First-principles data

Formula; Symmetry; System; Theory; Result
Al3 Sc4 Ti1; P4/mmm; -; MS-B86bl; "density of states within about 0.4 eV of the Fermi energy 0.564 states/eV per atom; spin polarization near EF 4.42 %; largest atomic spin magnetic moment 1.612 Bohr magnetons"
Cu1 Mg7 O8; P4/mmm; -; LDA; density of states within about 0.4 eV of the Fermi energy 0.138 states/eV per atom
Al3 Ir2; P-3m1; neutral Al self-interstitial, 45 atoms per supercell; r2SCAN; density of states within about 0.4 eV of the Fermi energy 0.446 states/eV per atom
4H-Ag; -; substitutional Ga (site 2 of 2), with 25% gallium; LDA; density of states within about 0.4 eV of the Fermi energy 0.235 states/eV per atom
Al1 Hf1 Pt1; P31m; -; rev-vdW-DF2; density of states within about 0.4 eV of the Fermi energy 0.433 states/eV per atom
Cu4 In1; C2/c; Sn-for-In substitution, sublattice concentration 1/6; HISS; density of states within about 0.4 eV of the Fermi energy 0.219 states/eV per atom
Cd2InVAs4; I-4; W substituting for V, 1 in 4; vdW-DF3-opt2; density of states within about 0.4 eV of the Fermi energy 0.283 states/eV per atom
Nb3 Ta4; R-3m; -; r²SCAN+SOC; density of states within about 0.4 eV of the Fermi energy 1.305 states/eV per atom
Bi3 In13; Amm2; -; LDA; density of states within about 0.4 eV of the Fermi energy 0.476 states/eV per atom
CaLaPd5P2; P4/mmm; Ba substituting for Ca, 1 in 4; HSE06; density of states within about 0.4 eV of the Fermi energy 0.190 states/eV per atom
La1 Ni1 O3; Imma; neutral La-site vacancy, 40 atoms per supercell; r²SCAN+rVV10; "density of states within about 0.4 eV of the Fermi energy 0.229 states/eV per atom; spin polarization near EF 40.36 %; total spin moment per cell 5.001 Bohr magnetons; largest atomic spin magnetic moment 0.827 Bohr magnetons"
Ba4 O12 Pb3 Sc1; Im-3m; -; HLE17; density of states within about 0.4 eV of the Fermi energy 0.718 states/eV per atom
Al2 Mg3 Pd4; P-3m1; neutral Mg antisite on the Al site, 36 atoms per supercell; r2SCAN; density of states within about 0.4 eV of the Fermi energy 0.357 states/eV per atom
zinc blende Sn0.5Ge0.5; -; -; r2SCAN; density of states within about 0.4 eV of the Fermi energy 0.037 states/eV per atom
Zr2CoNiGe2; Pmc21; -; LDA; density of states within about 0.4 eV of the Fermi energy 0.692 states/eV per atom
As2 Hf6 Mn1; P-62m; -; HSE06; "density of states within about 0.4 eV of the Fermi energy 0.413 states/eV per atom; spin polarization near EF -6.24 %; largest atomic spin magnetic moment 2.940 Bohr magnetons"